DFT results

Task: estimate the DFT (PBE) result for SiNb$_2$N$_3$(10-10) surface (P-3m1, trigonal) (7.4 Å thin film).
Answer: surface energy 1.2 J/m2

Q: What does PET-MAD-S 1.6 (machine-learned potential) give for Ag$_3$Li(10-10) surface (P6$_3$/mmc, hexagonal) (9.8 Å thin film)?
A: The surface energy is 0.9 J/m2.

Q: What does DFT (PBEsol) give for the (001) surface of rutile VO2 (P42/mnm) (5.6 Å film)?
A: The surface energy is 1.2 J/m2.

Task: estimate the PET-OMat-S (machine-learned potential) result for chalcopyrite GaP$_{0.5}$As$_{0.5}$(1 1 0) surface (13.7 Å thin film).
Answer: surface energy 0.6 J/m2

Task: estimate the r2SCAN meta-GGA result for Hg$_2$MgTe$_3$(1 0 0) surface (I-4m2, tetragonal) (9.2 Å thin film).
Answer: surface energy 0.2 J/m2

Task: estimate the revPBE result for GaN(10-10) surface (5.6 Å thin film) (remark: doubtful: it includes the strain energy of another functional's geometry).
Answer: surface energy 1.4 J/m2

Task: estimate the PET-OMat-S (machine-learned potential) result for W$_3$Ge$_2$Si$_4$(0 1 0) surface (Fmm2, orthorhombic) (20.6 Å thin film).
Answer: surface energy 1.6 J/m2

Q: What does DFT (PBEsol) give for rock-salt NaBr(1 1 0) surface (Fm-3m, cubic) (4.2 Å thin film)?
A: The surface energy is 0.3 J/m2.
Measurements on NaBr (Fm-3m) find a surface energy of 0.178 J/m² ((001) face, extrapolated to 0 K, cleavage or contact angle).

Q: What does PET-OMat-S (machine-learned potential) give for ZnTi$_2$Si(1 1 0) surface (Pmmm, orthorhombic) (6.8 Å thin film)?
A: The surface energy is 1.6 J/m2.

Q: What does DFT (PBEsol) give for CoCdO$_2$(10-10) surface (R-3m, rhombohedral) (5.3 Å thin film)?
A: The surface energy is 0.8 J/m2.

Q: What does r2SCAN meta-GGA give for the (001) surface of CdSb (Pbca) (4.3 Å film) (remark: doubtful: it includes the strain energy of another functional's geometry)?
A: The surface energy is 0.4 J/m2.

Task: estimate the DFT (PBEsol) result for SnPbSeTe(11-20) surface (R3m, rhombohedral) (8.7 Å thin film).
Answer: surface energy 0.3 J/m2

Q: What does DFT (PBE) give for MgPbSeTe(11-20) surface (R3m, rhombohedral) (8.5 Å thin film)?
A: The surface energy is 0.2 J/m2.

Q: What does r2SCAN meta-GGA give for ordered Sn$_{0.5}$Si$_{0.5}$O$_2$(0 1 0) surface (Cmmm, orthorhombic) (9.6 Å thin film)?
A: The surface energy is 1.5 J/m2.

Task: estimate the CHGNet 0.3.0 (machine-learned potential) result for Mn$_2$Ba$_2$OSe$_2$F$_2$(1 0 0) surface (I4/mmm, tetragonal) (6.4 Å thin film).
Answer: surface energy 0.5 J/m2

Q: What does r2SCAN+D3(BJ) give for GaIn$_2$As$_2$Sb(0 1 0) surface (Imm2, orthorhombic) (19.3 Å thin film) (remark: doubtful: it includes the strain energy of another functional's geometry)?
A: The surface energy is 0.7 J/m2.

Q: What does PET-OMAD-S (machine-learned potential) give for Heusler AlRu$_2$Nb(1 1 0) surface (4.3 Å thin film)?
A: The surface energy is 2.5 J/m2.

Task: estimate the DFT (PBEsol) result for ordered In$_{0.4}$Al$_{0.6}$As(1 0 0) surface (Imm2, orthorhombic) (6.2 Å thin film).
Answer: surface energy 0.7 J/m2

Task: estimate the PET-OMat-S (machine-learned potential) result for GaInLi$_3$(11-20) surface (R3m, rhombohedral) (9.2 Å thin film).
Answer: surface energy 0.6 J/m2

Q: What does SevenNet-0 (machine-learned potential) give for Hf$_3$N$_2$(11-20) surface (R3m, rhombohedral) (9.6 Å thin film)?
A: The surface energy is 1.4 J/m2.

Q: What does revPBE+D3(BJ) give for zinc-blende AlP(1 1 0) surface (7.8 Å thin film) (remark: doubtful: it includes the strain energy of another functional's geometry)?
A: The surface energy is 1.2 J/m2.

Q: What does PET-MAD-S 1.6 (machine-learned potential) give for the (110) surface of HfSiTe4 (Cmc21) (3.8 Å film)?
A: The surface energy is 0.3 J/m2.

Q: What does r2SCAN meta-GGA give for the (101) surface of CuO (P42/mmc) (7.7 Å film) (remark: doubtful: it includes the strain energy of another functional's geometry)?
A: The surface energy is 0.9 J/m2.

Task: estimate the DFT-LDA result for the (100) surface of Pd2GeSi (Pmn21) (3.5 Å film) (remark: doubtful: it includes the strain energy of another functional's geometry).
Answer: surface energy 1.3 J/m2